First-principles data

Calculations on Rb2MgCrH6 [No. 164] with SevenNet-l3i5 (machine-learned potential) yield a VRH shear modulus G of 10.93 GPa, a Hill-averaged Young's modulus of 25.57 GPa, a C11 of 25.55 GPa, a C12 of 5.48 GPa, a C13 of 0.92 GPa and a C33 of 54.91 GPa.
With PBEsol+DMFT, we obtain for the point defect Zn_Ni in δ-Al3Ni2 (1-in-12 replacement) a largest long-lived d-shell local moment in the paramagnetic state of 0.032 Bohr magnetons and a maximum instantaneous local moment of a d shell of 0.937 Bohr magnetons.